First-principles data

With binary-encounter-Bethe (BEB) theory on Hartree-Fock orbitals with an ωB97M-V threshold, we obtain for gaseous RhCl2 (name: rhodium dichloride) (remark: not checked against measurements; Hartree-Fock's electronic state may differ from DFT's) a total electron-impact ionization cross section at 100 eV of 10.4 Å², a total electron-impact ionization cross section at 200 eV of 8.30 Å², a total electron-impact ionization cross section at 500 eV of 4.92 Å² and a total electron-impact ionization cross section at 1000 eV of 3.00 Å².
With binary-encounter-Bethe (BEB) theory on Hartree-Fock orbitals with an ωB97M-V threshold, we obtain for gaseous SnH2(OH)2 (name: dihydridodihydroxotin) (remark: not checked against measurements) a total electron-impact ionization cross section at 100 eV of 7.54 Å², a total electron-impact ionization cross section at 200 eV of 6.16 Å², a total electron-impact ionization cross section at 500 eV of 3.70 Å² and a total electron-impact ionization cross section at 1000 eV of 2.26 Å².
With binary-encounter-Bethe (BEB) theory on Hartree-Fock orbitals with an ωB97M-V threshold, we obtain for gaseous SiF4(py) (name: tetrafluoro(pyridine)silicon) (remark: not checked against measurements) a total electron-impact ionization cross section at 100 eV of 16.1 Å², a total electron-impact ionization cross section at 200 eV of 14.0 Å², a total electron-impact ionization cross section at 500 eV of 8.88 Å² and a total electron-impact ionization cross section at 1000 eV of 5.55 Å².
Calculations on gaseous B(NCO)3 (name: tris(isocyanato)borane) with binary-encounter-Bethe (BEB) theory on Hartree-Fock orbitals with an ωB97M-V threshold (remark: not checked against measurements) yield a total electron-impact ionization cross section at 100 eV of 12.9 Å², a total electron-impact ionization cross section at 200 eV of 11.2 Å², a total electron-impact ionization cross section at 500 eV of 7.01 Å² and a total electron-impact ionization cross section at 1000 eV of 4.37 Å².
With binary-encounter-Bethe (BEB) theory on Hartree-Fock orbitals with an ωB97M-V threshold, we obtain for gaseous GaH3(PH3) (name: trihydrido(phosphine)gallium) (remark: not checked against measurements) a total electron-impact ionization cross section at 100 eV of 8.59 Å², a total electron-impact ionization cross section at 200 eV of 6.63 Å², a total electron-impact ionization cross section at 500 eV of 3.93 Å² and a total electron-impact ionization cross section at 1000 eV of 2.44 Å².
With binary-encounter-Bethe (BEB) theory on Hartree-Fock orbitals with an ωB97M-V threshold, we obtain for gaseous [AlH3]2 (name: aluminium trihydride dimer) (remark: not checked against measurements) a total electron-impact ionization cross section at 100 eV of 7.60 Å², a total electron-impact ionization cross section at 200 eV of 5.50 Å², a total electron-impact ionization cross section at 500 eV of 3.00 Å² and a total electron-impact ionization cross section at 1000 eV of 1.76 Å².
With binary-encounter-Bethe (BEB) theory on Hartree-Fock orbitals with an ωB97M-V threshold, we obtain for gaseous ZrH3Cl (name: chlorotrihydridozirconium) (remark: not checked against measurements; Hartree-Fock's electronic state may differ from DFT's) a total electron-impact ionization cross section at 100 eV of 8.53 Å², a total electron-impact ionization cross section at 200 eV of 6.54 Å², a total electron-impact ionization cross section at 500 eV of 3.74 Å² and a total electron-impact ionization cross section at 1000 eV of 2.25 Å².
With binary-encounter-Bethe (BEB) theory on Hartree-Fock orbitals with an ωB97M-V threshold, we obtain for gaseous WOF4(OMe2) (name: (dimethyl ether)tetrafluorooxotungsten) (remark: not checked against measurements; Hartree-Fock's electronic state may differ from DFT's) a total electron-impact ionization cross section at 100 eV of 14.5 Å², a total electron-impact ionization cross section at 200 eV of 13.0 Å², a total electron-impact ionization cross section at 500 eV of 8.44 Å² and a total electron-impact ionization cross section at 1000 eV of 5.33 Å².
Calculations on gaseous FeO(OH) (name: hydroxooxoiron) with binary-encounter-Bethe (BEB) theory on Hartree-Fock orbitals with an ωB97M-V threshold (remark: not checked against measurements; its ionization threshold is unsure; Hartree-Fock's electronic state may differ from DFT's; a ground state's spin is unsure) yield a total electron-impact ionization cross section at 100 eV of 6.10 Å², a total electron-impact ionization cross section at 200 eV of 5.52 Å², a total electron-impact ionization cross section at 500 eV of 3.66 Å² and a total electron-impact ionization cross section at 1000 eV of 2.34 Å².
Calculations on gaseous SiF(OSiH3) (name: fluoro(siloxo)silicon) with binary-encounter-Bethe (BEB) theory on Hartree-Fock orbitals with an ωB97M-V threshold (remark: not checked against measurements) yield a total electron-impact ionization cross section at 100 eV of 8.48 Å², a total electron-impact ionization cross section at 200 eV of 6.89 Å², a total electron-impact ionization cross section at 500 eV of 4.13 Å² and a total electron-impact ionization cross section at 1000 eV of 2.53 Å².
Calculations on gaseous CH3C≡CH (name: propyne) with binary-encounter-Bethe (BEB) theory on Hartree-Fock orbitals with an ωB97M-V threshold (remark: not checked against measurements) yield a total electron-impact ionization cross section at 100 eV of 6.83 Å², a total electron-impact ionization cross section at 200 eV of 5.37 Å², a total electron-impact ionization cross section at 500 eV of 3.13 Å² and a total electron-impact ionization cross section at 1000 eV of 1.89 Å².
With binary-encounter-Bethe (BEB) theory on Hartree-Fock orbitals with an ωB97M-V threshold, we obtain for gaseous InCl2(OEt) (name: dichloro(ethoxo)indium) (remark: not checked against measurements) a total electron-impact ionization cross section at 100 eV of 16.0 Å², a total electron-impact ionization cross section at 200 eV of 13.1 Å², a total electron-impact ionization cross section at 500 eV of 7.88 Å² and a total electron-impact ionization cross section at 1000 eV of 4.84 Å².
With binary-encounter-Bethe (BEB) theory on Hartree-Fock orbitals with an ωB97M-V threshold, we obtain for gaseous SiCl3(OMe) (name: trichloro(methoxy)silane) (remark: not checked against measurements) a total electron-impact ionization cross section at 100 eV of 14.7 Å², a total electron-impact ionization cross section at 200 eV of 11.7 Å², a total electron-impact ionization cross section at 500 eV of 6.85 Å² and a total electron-impact ionization cross section at 1000 eV of 4.14 Å².
Calculations on gaseous BH3(OMe2) (name: (dimethyl ether)trihydridoboron) with binary-encounter-Bethe (BEB) theory on Hartree-Fock orbitals with an ωB97M-V threshold (remark: not checked against measurements) yield a total electron-impact ionization cross section at 100 eV of 9.89 Å², a total electron-impact ionization cross section at 200 eV of 7.92 Å², a total electron-impact ionization cross section at 500 eV of 4.67 Å² and a total electron-impact ionization cross section at 1000 eV of 2.84 Å².
With binary-encounter-Bethe (BEB) theory on Hartree-Fock orbitals with an ωB97M-V threshold, we obtain for gaseous CoF2(NH2) (name: amidodifluorocobalt) (remark: not checked against measurements; Hartree-Fock's electronic state may differ from DFT's) a total electron-impact ionization cross section at 100 eV of 6.78 Å², a total electron-impact ionization cross section at 200 eV of 6.20 Å², a total electron-impact ionization cross section at 500 eV of 4.14 Å² and a total electron-impact ionization cross section at 1000 eV of 2.66 Å².
With binary-encounter-Bethe (BEB) theory on Hartree-Fock orbitals with an ωB97M-V threshold, we obtain for gaseous TiF4(OMe2) (name: (dimethyl ether)tetrafluorotitanium) (remark: not checked against measurements; Hartree-Fock's electronic state may differ from DFT's) a total electron-impact ionization cross section at 100 eV of 12.7 Å², a total electron-impact ionization cross section at 200 eV of 11.5 Å², a total electron-impact ionization cross section at 500 eV of 7.44 Å² and a total electron-impact ionization cross section at 1000 eV of 4.70 Å².
With binary-encounter-Bethe (BEB) theory on Hartree-Fock orbitals with an ωB97M-V threshold, we obtain for gaseous SiHMe(OEt)2 (name: diethoxy(methyl)silane (DEMS)) (remark: not checked against measurements) a total electron-impact ionization cross section at 100 eV of 18.9 Å², a total electron-impact ionization cross section at 200 eV of 15.3 Å², a total electron-impact ionization cross section at 500 eV of 9.09 Å² and a total electron-impact ionization cross section at 1000 eV of 5.54 Å².
With binary-encounter-Bethe (BEB) theory on Hartree-Fock orbitals with an ωB97M-V threshold, we obtain for gaseous ZrH4 (name: zirconium tetrahydride) (remark: not checked against measurements; Hartree-Fock's electronic state may differ from DFT's) a total electron-impact ionization cross section at 100 eV of 6.55 Å², a total electron-impact ionization cross section at 200 eV of 4.92 Å², a total electron-impact ionization cross section at 500 eV of 2.78 Å² and a total electron-impact ionization cross section at 1000 eV of 1.66 Å².
With binary-encounter-Bethe (BEB) theory on Hartree-Fock orbitals with an ωB97M-V threshold, we obtain for gaseous TaF4(NHMe) (name: tetrafluoro(methylamido)tantalum) (remark: not checked against measurements; Hartree-Fock's electronic state may differ from DFT's) a total electron-impact ionization cross section at 100 eV of 11.4 Å², a total electron-impact ionization cross section at 200 eV of 10.2 Å², a total electron-impact ionization cross section at 500 eV of 6.64 Å² and a total electron-impact ionization cross section at 1000 eV of 4.20 Å².
With binary-encounter-Bethe (BEB) theory on Hartree-Fock orbitals with an ωB97M-V threshold, we obtain for gaseous MoF5(SH) (name: pentafluoro(sulfanyl)molybdenum) (remark: not checked against measurements; Hartree-Fock's electronic state may differ from DFT's) a total electron-impact ionization cross section at 100 eV of 10.9 Å², a total electron-impact ionization cross section at 200 eV of 9.86 Å², a total electron-impact ionization cross section at 500 eV of 6.45 Å² and a total electron-impact ionization cross section at 1000 eV of 4.10 Å².
With binary-encounter-Bethe (BEB) theory on Hartree-Fock orbitals with an ωB97M-V threshold, we obtain for gaseous RuClBr (name: bromochlororuthenium) (remark: not checked against measurements; Hartree-Fock's electronic state may differ from DFT's) a total electron-impact ionization cross section at 100 eV of 11.1 Å², a total electron-impact ionization cross section at 200 eV of 8.68 Å², a total electron-impact ionization cross section at 500 eV of 5.07 Å² and a total electron-impact ionization cross section at 1000 eV of 3.07 Å².
With binary-encounter-Bethe (BEB) theory on Hartree-Fock orbitals with an ωB97M-V threshold, we obtain for gaseous SiMe3(OAc) (name: (acetato)trimethylsilane) (remark: not checked against measurements) a total electron-impact ionization cross section at 100 eV of 18.2 Å², a total electron-impact ionization cross section at 200 eV of 14.7 Å², a total electron-impact ionization cross section at 500 eV of 8.75 Å² and a total electron-impact ionization cross section at 1000 eV of 5.33 Å².
With binary-encounter-Bethe (BEB) theory on Hartree-Fock orbitals with an ωB97M-V threshold, we obtain for gaseous TaO2F (name: fluorodioxotantalum) (remark: not checked against measurements; Hartree-Fock's electronic state may differ from DFT's) a total electron-impact ionization cross section at 100 eV of 7.63 Å², a total electron-impact ionization cross section at 200 eV of 6.70 Å², a total electron-impact ionization cross section at 500 eV of 4.27 Å² and a total electron-impact ionization cross section at 1000 eV of 2.68 Å².
Calculations on gaseous SiFBr3 (name: tribromofluorosilane) with binary-encounter-Bethe (BEB) theory on Hartree-Fock orbitals with an ωB97M-V threshold (remark: not checked against measurements) yield a total electron-impact ionization cross section at 100 eV of 13.4 Å², a total electron-impact ionization cross section at 200 eV of 10.4 Å², a total electron-impact ionization cross section at 500 eV of 6.00 Å² and a total electron-impact ionization cross section at 1000 eV of 3.61 Å².
With binary-encounter-Bethe (BEB) theory on Hartree-Fock orbitals with an ωB97M-V threshold, we obtain for gaseous CuF (name: copper monofluoride) (remark: not checked against measurements; its ionization threshold is unsure; Hartree-Fock's electronic state may differ from DFT's) a total electron-impact ionization cross section at 100 eV of 4.38 Å², a total electron-impact ionization cross section at 200 eV of 4.34 Å², a total electron-impact ionization cross section at 500 eV of 3.19 Å² and a total electron-impact ionization cross section at 1000 eV of 2.15 Å².
With binary-encounter-Bethe (BEB) theory on Hartree-Fock orbitals with an ωB97M-V threshold, we obtain for gaseous AlBr2I (name: dibromoiodoaluminium) (remark: not checked against measurements) a total electron-impact ionization cross section at 100 eV of 13.9 Å², a total electron-impact ionization cross section at 200 eV of 10.2 Å², a total electron-impact ionization cross section at 500 eV of 5.62 Å² and a total electron-impact ionization cross section at 1000 eV of 3.32 Å².
Calculations on gaseous GaEtCl2 (name: dichloro(ethyl)gallium) with binary-encounter-Bethe (BEB) theory on Hartree-Fock orbitals with an ωB97M-V threshold (remark: not checked against measurements) yield a total electron-impact ionization cross section at 100 eV of 13.7 Å², a total electron-impact ionization cross section at 200 eV of 10.9 Å², a total electron-impact ionization cross section at 500 eV of 6.51 Å² and a total electron-impact ionization cross section at 1000 eV of 4.01 Å².
Calculations on gaseous ScCl3(C2H4) (name: trichloro(ethylene)scandium) with binary-encounter-Bethe (BEB) theory on Hartree-Fock orbitals with an ωB97M-V threshold (remark: not checked against measurements; Hartree-Fock's electronic state may differ from DFT's) yield a total electron-impact ionization cross section at 100 eV of 16.4 Å², a total electron-impact ionization cross section at 200 eV of 12.8 Å², a total electron-impact ionization cross section at 500 eV of 7.47 Å² and a total electron-impact ionization cross section at 1000 eV of 4.51 Å².
Calculations on gaseous NFCl2 (name: dichlorofluoroamine) with binary-encounter-Bethe (BEB) theory on Hartree-Fock orbitals with an ωB97M-V threshold (remark: not checked against measurements) yield a total electron-impact ionization cross section at 100 eV of 8.18 Å², a total electron-impact ionization cross section at 200 eV of 6.79 Å², a total electron-impact ionization cross section at 500 eV of 4.12 Å² and a total electron-impact ionization cross section at 1000 eV of 2.53 Å².
With binary-encounter-Bethe (BEB) theory on Hartree-Fock orbitals with an ωB97M-V threshold, we obtain for gaseous GeF2Br2 (name: dibromodifluorogermane) (remark: not checked against measurements) a total electron-impact ionization cross section at 100 eV of 10.8 Å², a total electron-impact ionization cross section at 200 eV of 8.76 Å², a total electron-impact ionization cross section at 500 eV of 5.25 Å² and a total electron-impact ionization cross section at 1000 eV of 3.22 Å².
Calculations on gaseous Ga(NCO)3 (name: tris(isocyanato)gallium) with binary-encounter-Bethe (BEB) theory on Hartree-Fock orbitals with an ωB97M-V threshold (remark: not checked against measurements) yield a total electron-impact ionization cross section at 100 eV of 13.8 Å², a total electron-impact ionization cross section at 200 eV of 12.1 Å², a total electron-impact ionization cross section at 500 eV of 7.77 Å² and a total electron-impact ionization cross section at 1000 eV of 4.93 Å².
Calculations on gaseous LaCl2(NCO) (name: dichloro(isocyanato)lanthanum) with binary-encounter-Bethe (BEB) theory on Hartree-Fock orbitals with an ωB97M-V threshold (remark: not checked against measurements; Hartree-Fock's electronic state may differ from DFT's) yield a total electron-impact ionization cross section at 100 eV of 14.5 Å², a total electron-impact ionization cross section at 200 eV of 11.6 Å², a total electron-impact ionization cross section at 500 eV of 6.87 Å² and a total electron-impact ionization cross section at 1000 eV of 4.17 Å².